DFT results

| compound | symmetry | system | method | remark | result |
|---|---|---|---|---|---|
| Rh3Ni intermetallic | Pm-3m | (111) surface plane, 8.6 Å thin film | PBEsol | doubtful | magnetic moment per atom 0.56 μB/atom |
| nickel germanide Ni2Ge | P63/mmc | Ni-site Al (14-fold site), 8.33% Al doping | r2SCAN | - | lattice parameter a 4.019 angstrom; c lattice constant 5.030 angstrom; average bond length at the dopant site (14 nearest neighbors) 2.630 angstrom; volumetric strain based on volume per atom 1.948 % |
| (11-20)-oriented InGaNAs surface | P3m1 | 3.8 Å thin film | SevenNet-0 (machine-learned potential) | - | E_surf 0.34 J/m² |
| cesium rhenium fluoride CsReF8 | P4/nmm | - | HSE06 | - | calculated widest gap in the density of states around E_F 3.794 eV; calculated ε(lowest unoccupied) − ε(highest occupied) 3.794 eV |
| barium titanium nickel arsenide BaTiNiAs2 | - | film with its surfaces parallel to the (100) planes, thickness of about 12 Å, with substitution of the outermost Ti by Hf | HSE06 | - | magnetic moment per atom 0.00 μB/atom |
| TiCo2Al3 intermetallic | P4/mmm | Al-site Ge (8-fold site), 1/12 substitution | r2SCAN+SOC | - | average DOS within approximately ±0.4 eV of the Fermi level 0.568 states/eV per atom |
| Pb6S2Se3Te | Pm | Pb-site Ag (site 5 of 6), 1/12 substitution | HSE06 | - | calculated widest gap in the density of states around E_F 0.800 eV; calculated ε(lowest unoccupied) − ε(highest occupied) 0.000 eV |
| Pd6CuIn intermetallic | P4/mmm | Pd-site Zn (next to 2 Cu, 2 In and 8 Pd), 1/24 substitution | r2SCAN | - | substitutional energy -0.93 eV |
| YRhPt intermetallic | Imma | - | PBEsol | doubtful: it relaxed to a cell whose proportions differ from the given one's by over 8% | average DOS within approximately ±0.4 eV of the Fermi level 0.741 states/eV per atom |
| Zr2ZnAl intermetallic | - | film with its surfaces parallel to the (100) planes, ~11 Å thick ({110} of the parent tetragonal lattice), outermost Al replaced by In | vdW-DF2 | - | vacuum work function 4.15 eV |
| CoPdNi5 intermetallic | R3m | (11-20) surface plane, 5.0 Å thin film | r2SCAN | - | E_surf 2.17 J/m² |
| Y3Sb2Se | P-3m1 | (11-20) surface, 4.2 Å film | PBEsol | - | vacuum work function 3.43 eV |
| hafnium sulfide Hf2S3 | - | film with its surfaces parallel to the (010) planes, thickness of about 11 Å, with substitution of the outermost S by Se | PBEsol | - | vacuum work function 4.11 eV |
| YPd2Sn | Fm-3m | (110) surface, 9.5 Å film | WC | - | vacuum work function 3.23 eV |
| silver vanadium oxide AgVO3 | P1 | Ag-site Hg (site 2 of 4), 1/8 substitution | HSE06 | - | calculated widest gap in the density of states around E_F 1.238 eV; calculated ε(lowest unoccupied) − ε(highest occupied) 0.859 eV; total spin moment per cell 1 Bohr magnetons; largest single-site spin moment (m_max) 0.325 Bohr magnetons |
| β-CsBiS2 | - | neutral Cs-site vacancy, supercell size: 32 atoms | PBEsol | doubtful: the moment doesn't fit the electron count, so bands are partly filled on this k-mesh | total spin moment per cell 0.703 Bohr magnetons; largest single-site spin moment (m_max) 0.093 Bohr magnetons |
| yttrium aluminum carbide Y3AlC3 | Pmma | Al-site Cd, 1/4 substitution | LDA | - | average DOS within approximately ±0.4 eV of the Fermi level 0.330 states/eV per atom |
| ZrTi4Ir | C2/m | (100) surface, 4.0 Å film | rev-vdW-DF2 | - | vacuum work function 3.73 eV |
| hafnium zirconium gallium antimonide Hf3Zr3GaSb2 | P-62m | (10-10) surface plane, 19.5 Å thin film | PET-OMAD-S (machine-learned potential) | - | E_surf 1.59 J/m² |
| Ga5BN6 | P-62m | - | HSE06 | doubtful: it includes the strain energy of another functional's geometry | energy of mixing ΔE_mix (reference states: BN and GaN, both in space group P-6m2) 127.1 meV per atom |
| alpha-ZrI2 | P21/m | sheet, 4 layers | r2SCAN | - | ionization potential 4.10 eV |
| lanthanum palladium nickel antimonide La2PdNiSb2 | P-6m2 | (11-20) surface plane, 9.0 Å thin film | MS-B86bl | - | conduction band minimum below the vacuum level 3.40 eV |
| ZrTa3Ir4Si4 | Pm | neutral Ir vacancy (site 3 of 4), 24-atom cell, from the pure elements | r2SCAN+D3(BJ) | - | formation energy E_f 3.15 eV |
| Ba4Pt4In2SnPbGe8 | I4mm | - | r2SCAN | - | crystal density 8.634 g/cc; ⟨d_NN⟩ 2.777 angstrom; average distance from Sn to its 5 nearest neighbors 2.815 angstrom; average distance from Pb to its 5 nearest neighbors 2.888 angstrom |